formula & symmetry & system & theory & n-type Schottky barrier height on GaN(10−10) (r2SCAN+rVV10 with HSE06 band edges) [eV] & Schottky barrier E_F − E_V at the junction with GaN(10−10) (r2SCAN+rVV10, HSE06-corrected band edges) [eV] \\
\hline
Pt2InSn intermetallic & P-6m2 & partner: GaN(10-10) & r2SCAN+rVV10 with HSE06's edges & 1.64 & 1.61 \\